DFT results

WC run on orthorhombic intermetallic AlSnCu in Ima2 finished: vt (polycrystal) = 2.257 km s⁻¹, elastic Debye temperature θD = 291.2 K
DFT (r2SCAN) run on ScGaAlN3 in P3m1, +0.75% biaxial strain in the (0001) plane finished: strain perpendicular to the (0001) plane = -0.257 %
DFT (PBEsol) run on orthorhombic intermetallic VRuPtAu in Pmmm, ε_biax = +3% in the (100) plane, all other strains zero finished: electronic DOS in a window of about ±0.2 eV centered on the Fermi energy = 1.019 states/eV per atom, average Fermi velocity = 2.631 10⁵ m/s, spin polarization near the Fermi level = 51.60 %, maximum local spin moment = 0.962 μ_B, energy difference ΔE with respect to the unstrained lattice = 41.15 meV/atom, mean in-plane stress (negative in compression) = 14.01 GPa
rVV10 run on GeSb2S4 in R-3m finished: softest optical mode frequency at q = 0 (negative if unstable) = -45.04 cm-1
r²SCAN+D3(BJ) run on LuScTe2BrCl in Pmm2 finished: volume per atom = 31.0 A^3/atom
QSGW run on CdZn2Se3 in P3m1, at 4.5 GPa finished: theoretical min. direct gap = 2.651 eV
hybrid DFT (HSE06) run on NaSrCaInBr6 in R3 finished: theoretical Eg = 4.30 eV
PET-MAD-S 1.6+D3(BJ) (machine-learned potential) run on rhombohedral potassium tantalum fluoride (KTaF6) in R-3m finished: elastic Debye temperature θD = 196.8 K
hybrid DFT (HSE06) run on CsAgHfF6 in P312 finished: theoretical Eg = 5.46 eV
PET-OMat-S (machine-learned potential) run on tetragonal In6As5Sb in P-4m2 (remark: without LO-TO splitting) finished: highest Γ-point phonon frequency = 208 cm-1
SevenNet-0 (machine-learned potential) run on RbBrF2 in P63/mmc finished: enthalpy of formation = -1.78 eV per atom
MACE-MPA-0 (machine-learned potential) run on Sn2AlTaO6 in R-3 (remark: without LO-TO splitting) finished: highest Γ-point phonon frequency = 780 cm-1
optB88-vdW run on tetragonal intermetallic LaHf2Al4 in I4/mmm finished: theoretical Eg = 0.00 eV
PET-OMAD-S+D3(BJ) (machine-learned potential) run on orthorhombic Mg2ZnS2Se in Cmc21 finished: volume per atom = 21.8 A^3/atom
DFT (PBEsol) run on monoclinic Ag2Al2SSe3 in C2 (remark: doubtful) finished: average electronic part of the relative permittivity = 7.074, static refractive index n(0) averaged over directions = 2.660
DFT (PBEsol) run on Ni4ZnAl3 in P4/mmm finished: electronic DOS in a window of about ±0.2 eV centered on the Fermi energy = 0.476 states/eV per atom, arithmetic mean of the Voigt and Reuss shear moduli = 69.35 GPa, Young's modulus E in the Hill approximation = 183.4 GPa, elastic stiffness constant C11 = 210.0 GPa, elastic stiffness constant C12 = 154.4 GPa, elastic stiffness constant C13 = 153.3 GPa
DFT (LDA) run on orthorhombic indium gallium aluminum antimonide (InGaAl3Sb5) in Imm2 finished: theoretical min. direct gap = 0.470 eV
DFT (PBEsol) run on wurtzite BeO in P63mc, under +5.4% shear between [0001] and [1-100] (remark: without LO-TO splitting) finished: highest Γ-point phonon frequency = 874 cm-1 [experimental value: unstrained BeO (bromellite, P63mc): highest zone-centre phonon = 1097 cm⁻¹ (Raman)]
PBEsol+D3(BJ) run on tetragonal Cs2Ca2AsSb in P4mm finished: volume per atom = 36.5 A^3/atom
evGW0@r²SCAN run on rhombohedral magnesium gallium oxide (Mg3Ga2O6) in R3m finished: theoretical Eg = 4.78 eV
DFT (r2SCAN) run on triclinic ScSbS2 in P1 finished: harmonic mean of the directional hole effective masses = 0.401 m₀
optPBE-vdW run on tetragonal Ag2HgSiS4 in I-42m finished: electron effective mass = 0.13 m₀
r²SCAN+rVV10 run on orthorhombic intermetallic Sc3NiCu2 in Cmmm, (001)-plane biaxial strain: -1.5% finished: electronic DOS in a window of about ±0.2 eV centered on the Fermi energy = 0.641 states/eV per atom, mean in-plane stress (negative in compression) = -2.200 GPa
MACE-MPA-0 (machine-learned potential) run on Zr2SiGeTeSe in Pmm2 (remark: doubtful: it relaxed to a cell whose proportions differ from the given one's by over 8%) finished: volume per atom = 20.1 A^3/atom
r²SCAN+D3(BJ) run on triclinic Hf2TiSe3S3 in P1 finished: mean bond length at the S site for 3-fold coordination = 2.500 angstrom
PET-OMAD-S+D3(BJ) (machine-learned potential) run on Cd3ZnS3Se in P3m1 finished: enthalpy of formation = -0.63 eV per atom
DFT (r2SCAN) run on hexagonal francium lutetium oxide (FrLuO2) in P63/mmc finished: enthalpy of formation = -2.76 eV per atom
PET-OMat-S (machine-learned potential) run on tetragonal intermetallic AgZn2Al in I-4m2 finished: volume per atom = 16.0 A^3/atom
DFT (r2SCAN) run on tetragonal Be2SnGeP4 in I-4, (001)-plane biaxial strain: -1.5% finished: softest optical mode frequency at q = 0 (negative if unstable) = 120.5 cm-1
HISS run on tetragonal intermetallic Ti8Fe2ZnCd in I4/mmm finished: electronic DOS in a window of about ±0.4 eV centered on the Fermi energy = 0.467 states/eV per atom
DFT (r2SCAN) run on zincblende SnGe, (110)-plane biaxial strain: -0.75% finished: electronic DOS in a window of about ±0.2 eV centered on the Fermi energy = 0.013 states/eV per atom, energy difference ΔE with respect to the unstrained lattice = 1.391 meV/atom, mean in-plane stress (negative in compression) = -0.948 GPa
DFT (r2SCAN) run on rhombohedral KBr2Cl in R-3m finished: enthalpy of formation = -1.06 eV per atom